r2SCAN on r2SCAN+rVV10 geometries run on vacuum-separated Hf₀.₅Zr₀.₅O₂ (001) slab containing 6 cation planes and constructed from the non-centrosymmetric orthorhombic structure (space group Pca2_1), alternating hafnium and zirconium planes, polar c axis, 1 HF taken up for every 26 Å² of each face, faces designated by the polarization as cut (remark: not checked against measurements; the film left that phase as it relaxed, and what it became depends on the search) finished: surface excess energy per unit area relative to the parent crystal and gaseous HF at 0 K, averaged over both sides = 0.036 J m-2, ΔE vs. bulk m-phase (P21/c) and free HF at 0 K = 65.3 meV per cation